{"formula": "one H2O molecule on free-standing monolayer h-BN with a triangular nine-atom hole (six B and three N) whose 9 rim atoms each carry one H", "case": "in its well within the opening", "xc": "r2SCAN+rVV10", "perpendicular distance d of the centre of mass from the sheet's central plane [angstrom]": 0.94, "lateral distance of the center of mass from the defect center [angstrom]": 0.76, "angle between the line from the molecule's O to the mean of its H and the normal that points away from the sheet [degrees]": 62, "QTAIM charge of the molecule [e]": -0.02, "minimum molecule–sheet distance d(H_mol–N_sheet) [angstrom]": 2.11, "minimum molecule–sheet distance d(O_mol–H_sheet) [angstrom]": 2.37}
{"formula": "single HF molecule on suspended graphene with one H-terminated nanopore (one six-atom ring missing, one H on each of 6 rim atoms)", "case": "at the physisorption minimum", "xc": "r2SCAN+rVV10", "perpendicular distance d of the centre of mass from the sheet's central plane [angstrom]": 1.78, "lateral distance of the center of mass from the defect center [angstrom]": 0.58, "angle between the line from the molecule's F to its H and the normal that points away from the sheet [degrees]": 96, "QTAIM charge of the molecule [e]": -0.02, "minimum molecule–sheet distance d(H_mol–C_sheet) [angstrom]": 2.40, "shortest distance from the molecule's H to the sheet's H [Å]": 2.12}